{"compound": "nickel copper antimonide Ni₁₅CuSb₄", "space_group": "P4/mmm", "method": "DFT-r2SCAN", "calculated band gap [eV]": 0.00}
{"compound": "magnesium zinc oxide MgZn₅O₆", "space_group": "Cm", "method": "DFT-r2SCAN", "calculated band gap [eV]": 1.55}